Computed values

fluorine-on-oxygen substitutional defect in In2O3 (amorphous), on a threefold-coordinated O site with In neighbors at 2.09, 2.10 and 2.17 Å in the pristine host | DD-PBE0 (remark: a learned potential made the glass; not checked against measurements; one site in one model) | energy change on filling the oxygen vacancy from ½F2 (charge 0 before and +1 after, Fermi level at the conduction band edge, negative if favourable): -4.89 eV | energy change on filling the oxygen vacancy from ½F2 (charge +2 before and +1 after, Fermi level at the conduction band edge, negative if favourable): -4.57 eV
fluorine-on-oxygen substitutional defect in amorphous indium-gallium-zinc oxide (In:Ga:Zn molar ratio of 4:2:3), original O-site coordination: Ga, Zn and In at 1.80, 1.89 and 2.14 Å, respectively | HSE06 (remark: a learned potential made the glass; not checked against measurements; one site in one model) | energy change on filling the oxygen vacancy from ½F2 (charge 0 before and +1 after, Fermi level at the conduction band edge, negative if favourable): -4.08 eV | energy change on filling the oxygen vacancy from ½F2 (charge +2 before and +1 after, Fermi level at the conduction band edge, negative if favourable): -4.19 eV
N_O in amorphous In-Ga oxide (In:Ga = 2:1), site: O, original coordination: 4 In (2.08, 2.14, 2.15, 2.40 Å) | r²SCAN (remark: a learned potential made the glass; not checked against measurements, and a related check on crystals missed; one site in one model) | energy change on filling the oxygen vacancy from ½N2 (charge 0 before and -1 after, Fermi level at the conduction band edge, negative if favourable): 0.91 eV | energy change on filling the oxygen vacancy from ½N2 (charge +2 before and -1 after, Fermi level at the conduction band edge, negative if favourable): 1.60 eV
N occupying the oxygen site in a-InGaZnO4 cooled from the melt at 3 K/ps, averaged over sites | HSE06 (remark: a learned potential made the glass; not checked against measurements, and a related check on crystals missed) | energy change on filling the oxygen vacancy from ½N2 (charge 0 before and -1 after, Fermi level at the conduction band edge, negative if favourable): 0.10 eV | energy change on filling the oxygen vacancy from ½N2 (charge +2 before and -1 after, Fermi level at the conduction band edge, negative if favourable): -0.20 eV
N_O in amorphous In-Ga oxide (In:Ga = 3:1), O site originally coordinated by Ga (2.01 Å) and three In (2.07, 2.08 and 2.28 Å) | HSE06 (remark: a learned potential made the glass; not checked against measurements, and a related check on crystals missed; one site in one model) | energy change on filling the oxygen vacancy from ½N2 (charge 0 before and -1 after, Fermi level at the conduction band edge, negative if favourable): 0.95 eV | energy change on filling the oxygen vacancy from ½N2 (charge +2 before and -1 after, Fermi level at the conduction band edge, negative if favourable): 1.55 eV
nitrogen-on-oxygen substitutional defect in amorphous indium-gallium-zinc oxide (In:Ga:Zn molar ratio of 3:1:2), site: O, original coordination: 4 In (2.08, 2.16, 2.20, 2.28 Å) | r²SCAN (remark: a learned potential made the glass; not checked against measurements, and a related check on crystals missed; one site in one model) | energy change on filling the oxygen vacancy from ½N2 (charge 0 before and -1 after, Fermi level at the conduction band edge, negative if favourable): 0.33 eV | energy change on filling the oxygen vacancy from ½N2 (charge +2 before and -1 after, Fermi level at the conduction band edge, negative if favourable): 0.16 eV
fluorine-on-oxygen substitutional defect in amorphous indium-gallium-zinc oxide (In:Ga:Zn molar ratio of 4:1:1), O site coordinated by one Ga (2.00 Å), one Zn (2.07 Å) and two In (2.27, 2.30 Å) in the pristine host | DD-PBE0 (remark: a learned potential made the glass; not checked against measurements; one site in one model) | energy change on filling the oxygen vacancy from ½F2 (charge +2 before and +1 after, Fermi level at the conduction band edge, negative if favourable): -4.13 eV
nitrogen-on-oxygen substitutional defect in amorphous indium-gallium-zinc oxide (In:Ga:Zn molar ratio of 5:1:6), O site coordinated by two In (2.03, 2.09 Å) and two Zn (2.05, 2.44 Å) in the pristine host | DD-PBE0 (remark: a learned potential made the glass; not checked against measurements, and a related check on crystals missed; one site in one model) | energy change on filling the oxygen vacancy from ½N2 (charge 0 before and -1 after, Fermi level at the conduction band edge, negative if favourable): 1.64 eV | energy change on filling the oxygen vacancy from ½N2 (charge +2 before and -1 after, Fermi level at the conduction band edge, negative if favourable): 0.71 eV